Simulation summary

HISS + one-dimensional multiphonon theory with HSE06 coupling run on monoclinic HfO2, Ta in an interstitial position, spin-polarized, total moment 0 μB at charge state +3 and 1 μB at charge state +2 (remark: the spin is unsure; a lower electronic state was found; other routes probably dominate; such values missed their lab check badly, and real capture can be far faster) finished: σ_n(T = 300 K) for direct multiphonon capture of an electron at a defect of charge +3 = 7.3e-19 cm²
PBEsol on r2SCAN geometries run on Ir-for-W substitution in amorphous W36Si14N50, avg. over sites (remark: not checked against measurements; a learned potential made the glass; some hops don't start from their lowest state; some hops end in hardly any well; only 2 sites gave a value; sites were chosen for an easy hop of the host's atom) finished: ΔE_a vs W self-diffusion, vacancy hop (barrier difference − binding) = -0.17 eV
CCSD(T)//ωB97X-D3(BJ) run on gas-phase dissociative ionization e⁻ + MoCl(OEt) → Mo(OEt) + Cl⁺ + 2 e⁻ (remark: not checked against measurements) finished: thermochemical threshold at 0 K = 17.24 eV
ωB97M-V/SMD//B3LYP-D4 run on aqueous cleavage of the Si-Si bond of SiH-Si at a corner of a ten-atom cage cut from silicon and capped with H, as on a (111) face (a cluster model of silicon) by HF, plus 3 explicit H2O, etchant conc. 1 M, proceeding associatively (remark: this method missed its lab check) finished: effective activation Gibbs energy at 25 °C (maximum rise above the lowest preceding minimum, reactants included) = 124.5 kJ mol⁻¹, log10 of the reaction rate per bond in 1/s from the Eyring equation at 25 °C with 1 M etchant = -9.0, log10 k_Eyring (second order, per bond, k in L mol⁻¹ s⁻¹, dilute limit, 25 °C) = -9.0